Simulation summary

- an extra Fe atom in amorphous HfO2, charge +1, mean over cells' lowest sites: r²SCAN (remark: this method missed its lab check; a learned potential made the glass) nearest-neighbor distance of Fe 2.02 angstrom
- Si in Fd-3m, Fe_Si at the 90° Shockley partial, Burgers vector 1/6⟨112⟩, line along ⟨110⟩, glide plane (111), core structure: glide set, with the single-period reconstruction, one defect per 15.4 Å of line: r²SCAN d_min(Fe–X) in bulk, X = any neighboring atom, charge state -1 2.37 angstrom, Löwdin atomic charge on Fe in the bulk (q = -1) 0.96 e, Hirshfeld magnetic moment of Fe in the bulk in charge state -1 3.45 μB